Pb2CuCdO4 (space group P4/mmm), at 3 GPa; DFT-PBE; V/N: 16.5 Å³/atom
Te (space group Pm-3m), at 1 GPa; DFT-PBEsol; unit-cell edge length a: 3.127 Å; density: 6.929 g/cc; mean nearest-neighbour (NN) spacing: 3.127 Å; minimum distance from Te to its nearest neighbors: 3.127 Å; longest Te bond length in the first coordination shell: 3.127 Å; relative volume change: -1.604 % [lab value: Te (hexagonal, P3121) at ambient pressure: density 6.2316 g/cm³ (298 K, X-ray diffraction)]